First-principles data

When perovskite NaNiF3 is calculated with r2SCAN+U, the Neel temperature is 109 K, the mean field temperature is 152 K, the Curie Weiss temperature is -155 K, the magnon bandwidth is 40 meV and the fastest magnon speed is 14 km/s. Experimentally, NaNiF3 (Pnma) has a Néel temperature of 156 K (orthorhombic distorted perovskite) and a Curie-Weiss temperature of -280 K (orthorhombic).
When ScMg3In [R3m] is calculated with r²SCAN, the mean Bader basin volume (Sc) is 18.0 Å³, the mean Bader basin volume (Mg) is 16.4 Å³ and the mean Bader basin volume (In) is 45.4 Å³.
When C9H13CuIN9S3 [P-1] is calculated with r2SCAN+rVV10, the gap slope with pressure is 42.4 meV/GPa, the calculated gap slope with log volume is -0.51 eV, the calculated least direct gap slope with log volume is -0.54 eV and the hydrostatic bulk modulus is 12.1 GPa.
We ran r2SCAN+rVV10 on Sr3SnS4 [I4/mmm, #139] and found that its bulk over shear modulus is 1.71, its longitudinal sound speed is 4.99 km/s, its transverse sound speed is 2.86 km/s, its mean sound speed is 3.18 km/s, its Debye temperature is 317 K and its minimum lattice thermal conductivity is 0.67 W/(m K).
We ran r²SCAN on Na2AgPdF6 [P1] and found that its mean spins with what they induce (Pd) is 1 μB.
When MnPd4Sb [C2/m, #12] is calculated with r²SCAN, the states at the Fermi level is 0.44 per eV per atom.
When TiNiPdAu [I-4m2] is calculated with r²SCAN, the colour CIELAB (L*) is 81, the colour CIELAB (a*) is 0.00, the colour CIELAB (b*) is -4 and the colour CIELAB (C*) is 4.
We ran r2SCAN+rVV10 on Pb2BiAuTe2S3 [Pmmn] and found that its states at the Fermi level per eV per atom of its element (Te 5p) is 0.23 and its states at the Fermi level per eV per atom of its element (S 3p) is 0.007.
We ran r²SCAN on Ta5W4Au [P4/mmm] and found that its absorption of a small sphere in water (400 to 700 nm) is 13 μm²/μm³ and its absorption of a small sphere in water (700 to 1350 nm) is 4.2 μm²/μm³.
When CsRb2UBr6 [P21/c, #14] is calculated with r2SCAN+U, the site moments (U) is 2.79 μB.
We ran r²SCAN on ScAgGe [P-6m2, #187] and found that its colour CIELAB (L*) is 77, its colour CIELAB (a*) is 0.00, its colour CIELAB (b*) is 0.00 and its colour CIELAB (C*) is 1.
When ordered KBa0.5Ca0.5Cl3 [P21/c, #14] is calculated with r2SCAN+rVV10, the mean Bader basin volume (K) is 22.0 Å³, the mean Bader basin volume (Ba) is 27.2 Å³, the mean Bader basin volume (Ca) is 13.0 Å³ and the mean Bader basin volume (Cl) is 37.4 Å³.